First-principles data

| compound | case | functional | remark | removal energy at the easiest site found, with any ligands taken from the surface [eV] |
|---|---|---|---|---|
| amorphous HfO2 with an initial OH density of 6.7 × 10¹⁴ cm⁻², after adsorbing 6.7 × 10¹⁴ HF cm⁻² | removal of one surface atom as HfF4(g), simulation cell with a 1.20 nm² cross-section parallel to the surface | rev-vdW-DF2//r²SCAN+rVV10 | not checked against measurements; a rebuilt layer, which a real surface needn't reach; an upper bound; one patch of a glass that a learned potential made | 5.43 |
| Si(111) with one H on every top Si atom after H→F exchange of 5.2 per nm² | removal of one surface atom as SiF4(g), simulation cell with a 1.15 nm² cross-section parallel to the surface | r²SCAN+rVV10 | not checked against measurements; an upper bound | 4.99 |
| AlN(10-10), with one NH2 on each top Al and one H on each top N, after replacing 6.5 NH2 per nm² by Cl | removal of one surface atom as AlCl3(g), simulation cell with a 0.93 nm² cross-section parallel to the surface | RPBE//r²SCAN+rVV10 | not checked against measurements; an upper bound | 4.22 |
| initially bare Al(111), after adsorbing 1.2 H per nm² | removal of one surface atom as Al(g), 0.83 nm² cell | r²SCAN+rVV10 | not checked against measurements; an upper bound | 4.11 |
| initially clean Ge(100)-p(2×2) with buckled dimers after adsorption of 1.6 H atoms per nm² | removal of one surface atom as GeH(g), simulation cell with a 1.28 nm² cross-section parallel to the surface | rev-vdW-DF2//r²SCAN+rVV10 | not checked against measurements; an upper bound | 4.56 |
| clean Cu(100) surface after uptake of 23.7 O atoms/nm² | removal of one surface atom as Cu(g), simulation cell with a 1.01 nm² cross-section parallel to the surface | RPBE//r²SCAN+rVV10 | not checked against measurements; a rebuilt layer, which a real surface needn't reach; an upper bound; its electronic state is in doubt; r2SCAN+rVV10's magnetism here may be an artefact | 3.16 |
| a-TiO2(101) (a = anatase), initially bare, with 2.6 O per nm² each replaced by 2 Br | removal of one surface atom as TiBr4(g), simulation cell with a 1.16 nm² cross-section parallel to the surface | rev-vdW-DF2//r²SCAN+rVV10 | not checked against measurements; an upper bound | 5.35 |
| alpha-cristobalite SiO2(101) bearing 4.9 × 10¹⁴ F atoms/cm², after subsequent adsorption of 4.9 × 10¹⁴ HF molecules/cm² | removal of one surface atom as SiF4(g), simulation cell with a 1.63 nm² cross-section parallel to the surface | rev-vdW-DF2//r²SCAN+rVV10 | not checked against measurements; a rebuilt layer, which a real surface needn't reach; an upper bound | 2.29 |
| Si0.5Ge0.5(100)-(2×1) with one H on each dimer atom, after exchanging 6.5 H per nm² for Br | removal of one surface atom as SiBr(g), simulation cell with a 1.23 nm² cross-section parallel to the surface | RPBE//r²SCAN+rVV10 | not checked against measurements; an upper bound; one random arrangement of the alloy | 3.99 |
| hydroxylated wurtzite ZnO(0001) bearing 5.6 μ-OH per nm², after Br replaced 1.8 OH per nm² | removal of one surface atom as ZnBr2(g), simulation cell with a 1.08 nm² cross-section parallel to the surface | r²SCAN+rVV10 | not checked against measurements; a rebuilt layer, which a real surface needn't reach; an upper bound; the polar slab has an unscreened field | 5.10 |
| 1L-MoS2 after S → Cl exchange of 1.4 S per nm² | removal of one surface atom as SCl2(g), simulation cell with a 1.40 nm² cross-section parallel to the surface | rev-vdW-DF2//r²SCAN+rVV10 | not checked against measurements; an upper bound | 6.72 |